r2SCAN with HSE06 band edges run on CuAu-ordered GaAlAs2 (space group P-4m2), interstitial H, an ordered alloy (remark: a lower state may be missing) finished: highest stable charge state = 1 e, minimum stable charge state = -1 e
transition-state theory on r2SCAN+rVV10 run on amorphous SiO2 with 4.1 OH groups per square nanometer, reaction O-H* + (O)2GaEt* → (O)3Ga* + C2H6 (later ligand exchange; following O-H* + GaEt3 → O-GaEt2* + C2H6 and then O-H* + O-GaEt2* → (O)2GaEt* + C2H6; the grafted Ga is bonded to two O of the surface), 1.45 nm² slab cell (remark: this method missed its lab check on barriers; may be largely strain; one patch of a glass that a learned potential made) finished: base-10 logarithm of the barrier-crossing rate constant in s⁻¹ at 100 °C = -10.3, base-10 logarithm of the barrier-crossing rate constant in s⁻¹ at 200 °C = -5.5, base-10 logarithm of the barrier-crossing rate constant in s⁻¹ at 300 °C = -2.4, base-10 logarithm of the barrier-crossing rate constant in s⁻¹ at 400 °C = -0.2
ωB97X-D3(BJ) run on the transition state of the gas-phase oxidative addition WCp2 + NH3 → WH(NH2)Cp2, singlet path finished: abs(ν_imag) = 1439 cm-1, Hirshfeld group charge Q of the atoms originating from the first reactant = 0.07 e
r²SCAN run on 4H-SiC (P63mc) doped with arsenic to 1.0×10²¹ cm⁻³ (2.08% of the carbon sites), ordered array of neutral impurities on hexagonal (h) sites, 4 nearest-neighbor Si, pure host's r2SCAN lattice, local symmetry 3m, spin-orbit coupling neglected (remark: not checked against measurements; another form is close in energy, and other methods may prefer it) finished: Fermi energy above the conduction band edge for jellium doping of the pure host to the same electron density = 0.332 eV
ωB97M-V//ωB97X-D3(BJ) run on the gas-phase dissociative electron attachment e⁻ + Al(vinyl)2 → Al(vinyl)⁻ + C2H3 (remark: not checked against measurements) finished: thermodynamic threshold energy at 0 K = 2.11 eV
LDA run on charge-compensated Al/Ce co-doped polar orthorhombic Hf0.5Zr0.5O2 (Pca2_1) with Al on 12.5% and Ce on 6.25% of cation sites and vacancies on 3.12% of O sites, no applied stress, one SQS realization with cell contents Hf13Zr13Al4Ce2O62 (remark: not checked against measurements) finished: unit-cell dimension a = 5.188 angstrom, b-axis length = 4.958 angstrom, c lattice parameter = 5.025 angstrom
RPBE//rev-vdW-DF2 run on Al/Co-terminated CoAl(110) with adsorbed AlCl2F (remark: the same calculation in rev-vdW-DF2 missed its lab check; some starts fell apart, so it may be short-lived) finished: adsorption energy E_ads (negative = bound) = -1.12 eV, ΔE_form (ref. Al(s), HCl(g), HF(g), H2(g)) = -4.23 eV
r2SCAN+rVV10 run on Ta grown pseudomorphically on Au(111) (remark: this method missed its lab check on wetting) finished: film growth energy per atom for ML 1 with unstrained bulk metal as the reference (negative sign = wetting) = 0.95 eV, energy change per atom on transferring metal from its unstrained bulk to monolayer 2 = -0.16 eV, energy change per atom on transferring metal from its unstrained bulk to monolayer 3 = 0.12 eV, surface energy change Δγ at 1 ML, with the film metal referenced to its bulk = 2.08 J/m², first-layer binding energy per atom with respect to isolated gas-phase atoms (positive if bound) = 7.36 eV, burial energy per atom of the first monolayer, below the substrate's top layer = -0.91 eV
r²SCAN run on rock salt AlN with Hf on 6.25% of the cation sites and compensating vacancies on 2.08% of the cation sites, stress-free, one quasi-random Al44Hf3N48 cell (remark: not checked against measurements) finished: unit-cell dimension a = 4.087 angstrom
LAK on r2SCAN geometries run on reduced-density amorphous InGaZnO4 (ρ = 5.53 g cm⁻³), O atom (bonded to 2 In and 1 Ga at 1.83 to 2.19 Å), quenched sample no. 5, free of defects (remark: such values missed their lab check; a learned potential made the glass) finished: ¹⁷O NMR quadrupolar coupling parameter C_Q = 4.89 MHz
transition-state theory on r2SCAN+rVV10 run on amorphous Al2O3 surface bearing 7.2 OH groups per nm², reaction C4H4N* + H* → pyrrole at a full inhibitor layer of pyrrole (bound by pyrrole + OH* → C4H4N* + H2O; 2.7 per nm²), lateral cell area: 1.11 nm² (remark: this method missed its lab check on layers' densities and losses; one patch of a glass that a learned potential made; the slab has a lower form) finished: log10 of the rate coefficient for desorption of the gaseous product in s⁻¹ at 250 °C = 10.9
binary-encounter-Bethe (BEB) theory on Hartree-Fock orbitals with an ωB97M-V threshold run on gaseous GeH2(OH)2, name: dihydroxygermane (remark: not checked against measurements) finished: electron-impact total ionization cross section (TICS) at 12 eV = 0.0620 Å², electron-impact total ionization cross section (TICS) at 15 eV = 0.522 Å², electron-impact total ionization cross section (TICS) at 20 eV = 1.95 Å², electron-impact total ionization cross section (TICS) at 30 eV = 4.31 Å², electron-impact total ionization cross section (TICS) at 50 eV = 6.40 Å², electron-impact total ionization cross section (TICS) at 70 eV = 7.02 Å²
r2SCAN+rVV10 run on Si(111):Cl (one Cl per top Si atom) after 2.6 nm⁻² of the Cl is displaced by F, lateral cell area of 1.15 nm² (remark: from a provisional projection) finished: initial-state average ICOHP of the back bonds to Si left unbroken, for surface Si that gains 1 added F neighbors = -5.52 eV, ⟨ICOHP⟩ of intact Si–Si backbonds, after modification, surface Si with 1 added F = -5.66 eV
ωB97M-V/SMD//B3LYP-D4 run on Zr-O bond breaking by H2O2(aq), without O-O scission, in ZrO2 modeled as a Zr(OH)3-OZr(OH)3 cluster, plus 3 explicit H2O, etchant conc. 1 M, route beginning with attachment of the incoming group to the metal (remark: this method missed its lab check; includes the metal's uptake of water; the metal may hold too few waters; forms with a further bridge, which can be much lower, were left out) finished: electronic energy of the third intermediate relative to the separated reactants (with the bond whole and a new group other than water on the metal) = -169.7 kJ/mol, electronic energy of the fourth saddle point (Zr–O dissociation step) relative to the separated-reactant asymptote = -119.4 kJ mol⁻¹, electronic energy of the post-reaction complex with respect to the separated reactants = -133.5 kJ mol⁻¹
B2GP-PLYP-D3(BJ)//ωB97X-D3(BJ) run on gas-phase dissociative ionization e⁻ + PH2(SMe) → PH2 + SMe⁺ + 2 e⁻ (remark: not checked against measurements) finished: thermodynamic threshold energy at 0 K = 11.77 eV
r2SCAN+rVV10 run on wurtzite GaN with Zn on 25% of the cation sites and Ti on 25% of the cation sites, stress-free, one quasi-random Ga24Zn12Ti12N48 cell finished: effective coordination number around N = 3.9, mean bond length around N = 1.955 angstrom
DD-r2SCAN run on beta-silicon nitride, platinum replacing silicon, lowest-energy structure taken separately for each charge (remark: not checked against measurements) finished: relaxation volume at charge -1, Fermi level at the top of the valence band = 7.8 Å^3, relaxation volume in charge state -1 with the Fermi level at the conduction band minimum = 5.6 Å^3
PBE0-D3(BJ)//ωB97X-D3(BJ) run on the gas-phase dissociation TiF(NMe2) → TiF + NMe2 (remark: not checked against measurements) finished: bond dissociation energy at 0 K = 3.42 eV
ωB97M-V//ωB97X-D3(BJ) run on gaseous RhOF, name: fluorooxorhodium finished: quintet–triplet electronic energy gap (E_Q − E_T) = 0.53 eV
binary-encounter-Bethe (BEB) theory on Hartree-Fock orbitals with an ωB97M-V threshold run on gaseous ZnCl(OSiH3), name: chloro(siloxo)zinc (remark: not checked against measurements) finished: electron-impact total ionization cross section (TICS) at 100 eV = 10.8 Å², electron-impact total ionization cross section (TICS) at 200 eV = 8.82 Å², electron-impact total ionization cross section (TICS) at 500 eV = 5.45 Å², electron-impact total ionization cross section (TICS) at 1000 eV = 3.41 Å²
rev-vdW-DF2 on r2SCAN+rVV10 geometries run on one Ga atom on free-standing graphene with a four-atom hole (one C and its three neighbours) (remark: not checked against measurements) finished: permeation barrier across the sheet, referenced to the landing site = 2.34 eV
r2SCAN-D4//ωB97X-D3(BJ) run on gas-phase electron-impact dissociative ionization C5F12 + e⁻ → F⁺ + CF3CFCF2CF2CF3 + 2e⁻, parent molecule: perfluoropentane finished: thermodynamic threshold energy at 0 K = 22.26 eV
ωB97M-V//ωB97X-D3(BJ) run on gaseous CoHF2, name: difluorohydridocobalt finished: energy change on relaxation and rearrangement of the cation after vertical ionization = -3.43 eV, anion relaxation energy (E_relaxed − E_neutral geometry) = -0.87 eV
harmonic transition-state theory on r2SCAN+rVV10//rev-vdW-DF2 run on dissociation of adsorbed SiH2F into adsorbed SiH2 and F on Ru(0001) (remark: the same calculation in rev-vdW-DF2 missed its lab check on barriers) finished: log10 of the forward rate constant in s⁻¹ at 200 °C = -4.3, log10 of the forward rate constant in s⁻¹ at 300 °C = -1.3, log10 of the forward rate constant in s⁻¹ at 400 °C = 0.8, base-10 logarithm of the per-site reverse rate constant in s⁻¹ at 300 °C and unit coverages = 8.4